First-principles data

| Formula | Symmetry | Case | Method | Remark | Result |
|---|---|---|---|---|---|
| initially bare Au(100), after adsorbing 5.9 S per nm² | - | reaction H2S(g) → S(surface) + H2(g), 1.34 nm² cell | r²SCAN+rVV10 | this method missed its lab check; a rebuilt layer, which a real surface needn't reach | mean reaction energy between zero coverage and this coverage -0.46 eV |
| the reaction OC(O)CC(O)O* → CC(O)O* + CO2* on Ir(100) | - | - | rev-vdW-DF2 | this method missed its lab check | activation energy (E$_{a}$) relative to the adsorbed reactant state 1.19 eV |
| hydroxylated β-Ga$_{2}$O$_{3}$(010) with a terminal-OH coverage of 5.8 per nm² and a bridging-OH coverage of 5.8 per nm² | - | reaction O-H* + GaMe2(OiPr) → O-GaMe(OiPr)* + CH4 (first ligand exchange), 1.37 nm² cell | RPBE//r²SCAN+rVV10 | not checked against measurements; a surface atom is also pulled from its site; other bonds change too | E(separated products) − E(separated reactants) -0.91 eV; E$_{des}$ of the gaseous product -0.08 eV |
| 4H-SiC | P6$_{3}$mc, hexagonal | F on the C site complexed with C on the Si site, on the hexagonal site of Si and the quasi-cubic site of C, net spin 1 μB at charge +2 and 0 μB at charge +1 | HISS | may be a broken-symmetry spin state; other motions may carry the capture; one vibration describes it poorly; the carrier moves to other atoms on the way, and a lower barrier may exist; such barriers missed their lab check, and real ones can be far lower | nonradiative electron capture barrier in the Marcus approximation, charge state +2 before capture 0.30 eV |
| amorphous gallium zinc oxide with an atomic Ga:Zn ratio of 5:1 | - | O atom (bonded to 1 Ga and 2 Zn; 3.44 Å from the defect) at interstitial H (charge -1; as H on metal; nearest metals Ga at 1.7 Å, Ga at 1.8 Å, Ga at 2.8 Å, Ga at 3.0 Å and Ga at 3.6 Å) | LAK on r²SCAN geometries | such values missed their lab check; a learned potential made the glass; usually not the lowest form at this charge; includes a lasting rearrangement of the glass | ¹⁷O C_Q 4.35 MHz |
| MgO | Fm$\bar{3}$m, cubic | magnesium recoil atom, bonded to 6 O, 184-atom cell at 0 K | r²SCAN molecular dynamics | this method missed its lab check in oxides | ⟨E$_{d}$⟩ for any residual damage over 6 randomly chosen directions 68.1 eV; average threshold displacement energy for a Frenkel pair (not necessarily of the PKA), 6 randomly chosen directions 68.1 eV |
| amorphous In-Zn oxide (In:Zn = 2:1) | - | O atom (neighbours In at 2.10 Å (which has 5 O), In at 2.15 Å (3 O), In at 2.20 Å (6 O); 3.15 Å from the defect) at an O vacancy (charge 0; the missing O was bonded to 3 In; nearest metals In at 1.6 Å, In at 2.0 Å, In at 2.4 Å, Zn at 3.1 Å and In at 3.5 Å), 1 eV broadening, energy scale calibrated to ZnO's measured peak | LAK with a full core hole on r²SCAN geometries | not checked against measurements; a learned potential made the glass | σ$_{peak}$ (O K-edge absorption, 1st of 4 peaks) 1.01 Mb; X-ray absorption cross-section σ at the 2nd of 4 O K-edge peaks 0.64 Mb; σ$_{peak}$ (O K-edge XAS, peak 3 of 4) 0.62 Mb; photoabsorption cross-section σ at O K-edge peak 4 of 4 0.38 Mb |
| polar o-phase (Pca21) Hf$_{0.5}$Zr$_{0.5}$O$_{2}$ (101) film with 4 layers of metal ions and vacuum on both sides | - | polar axis c, Hf and Zr in alternate planes, with 1 × (OH⁻ added on the positive face and H⁺ added on the negative face) per 37 Å² cell | LDA on r²SCAN+rVV10 geometries | not checked against measurements; the bare film is only metastable | reaction energy relative to the bare film per pair of charges added to the surfaces, with uptake of H$_{2}$O (negative if favorable) -2.755 eV |
| reaction intermediate of H$_{2}$O$_{2}$-driven oxidation of the Si-Si bond of SiH$_{2}$(SiH$_{3}$)-SiH$_{3}$, a molecular cluster model of silicon, in water | - | 1 further explicit water, etchant at 1 mol/L, multistep oxidation; at this point: with the bond whole | B3LYP-D4/C-PCM | - | Si–Si_LG distance (LG: leaving group) 2.346 Å |
| rhombohedral AlLaO$_{3}$ | R$\bar{3}$c, rhombohedral | Ti on the La site | r²SCAN with HSE06 band edges | this method missed its lab check | q$_{max}$ (stable charge states) 1 e; lower end of the stable charge-state range -1 e |
| SiMe3(NMe2) adsorbed on GaN(0001), with H on three in four of the top Ga atoms | - | coverage 0.95 per nm², intact | RPBE-D3//r²SCAN+rVV10 | not checked against measurements; the slab has an unscreened polarization field | adsorption energy (negative if bound) -0.88 eV |
| Si | - | S on a lattice site complexed with B on a lattice site, in its lowest form at each charge | DD-r²SCAN | - | (1+/0) defect level above the top of the valence band 0.74 eV; d(E$_{T}$ − E$_{V}$)/dp, +1/0 level -7 meV/GPa; pressure coefficient of the (+1/0) transition level relative to the conduction band, as depth below the CBM -10 meV/GPa |
| AlRu | Pm$\bar{3}$m, cubic | Cl adatom on the (110) surface, unreconstructed, with the step along [1-11], on the vicinal (5 4 -1) surface with terraces 10.9 Å wide, one Cl per 10.3 Å of step, with Cl at the step, bonded to 1 Ru of the step's foot, 1 Ru of the terrace and 1 Ru of the step's edge | DFT-PBEsol | - | vertical position with respect to the bulk-terminated step edge (positive upward) -0.05 Å; lateral offset from the unrelaxed step edge toward the lower terrace 2.36 Å; shortest chlorine-ruthenium distance 2.41 Å |
| AlN | - | Hf on the Al site complexed with Be on the Al site, charge -1, spin 1/2, about C1 symmetry, nucleus: Al with 4 N at 1.87 to 1.92 Å, 2.97 Å from the atom with the most spin | DD-PBE0 on HSE06 geometries | - | ²⁷Al quadrupolar coupling constant 2.78 MHz; N↑ − N↓ in the atom's Voronoi cell 0.095 electrons |
| clean C54-TiSi$_{2}$(001) | - | surface Ti atom (bonded to 8 Si, and to Cl and Sn of the adsorbate; level with the adsorbate-free surface's top heavy atom; one of 2 alike) beside reacted SnCl4 (split into Cl2Sn (on Si and Ti) and 2 × Cl (on Ti)), coverage 0.64 per nm² | r²SCAN on r²SCAN+rVV10 geometries | the thin slab distorts; the surface is metastable, as it has a lower form; other products may be lower | Bader effective charge of titanium in the ground state 1.36 e; Ti Bader charge (core-hole state, incl. hole charge) 0.95 e |
| bare InP(110) surface | - | N atom (bonded to 2 C and Hf, and to In of the surface; one of 2 alike) of intact adsorbed Hf(NMe2)4, coverage 0.68 per nm² | r²SCAN ΔSCF on r²SCAN+rVV10 geometries | not checked against measurements | N 1s binding energy shift relative to N bonded to 2 C and one Hf in gas-phase TDMAH 0.41 eV; ΔBE_initial(N 1s) relative to N bound to 2 C and Hf in gas-phase TDMAHf 2.04 eV; core-hole screening contribution to the N 1s core-level shift with respect to N bound to 2 C and Hf in gas-phase TDMAH -1.63 eV |